{"compound": "single La interstitial in bond-switching amorphous SiO₂ of ordinary density", "system": "net charge +1, mean of per-cell minimum-energy sites", "method": "r2SCAN", "remark": "this method missed its lab check; the glass is a bond-switching model", "dNN of La [angstrom]": 2.12}